Crystal  Symmetry  Method  r2SCAN resistivity of a square wire of width 8 nm at 300 K [μΩ cm]
tetragonal Ti2V2W2Zn  I4/mmm  r2SCAN meta-GGA  36.7
cubic NiSi2  Fm-3m  r2SCAN meta-GGA  23.1
tetragonal AcNiGe3  I4mm  r2SCAN meta-GGA  24.9
hexagonal ScV3B8  P6/mmm  r2SCAN meta-GGA  21.9
trigonal MgHfAgB3  P-3m1  r2SCAN meta-GGA  21.5
hexagonal Rh3Sn2Bi  P-62m  r2SCAN meta-GGA  11.3
tetragonal HfAl2Ge  I4/mmm  r2SCAN meta-GGA  28.3
CaNi2As2  I4/mmm  r2SCAN meta-GGA  25.5
trigonal Ti3Ag5Au2C2  P-3m1  r2SCAN meta-GGA  20.0
rhombohedral In3GeO6  R-3  r2SCAN meta-GGA  59.6
cubic MgHfIr2  Fm-3m  r2SCAN meta-GGA  126.5
tetragonal SmPd5Au4  P4/m  r2SCAN meta-GGA  36.2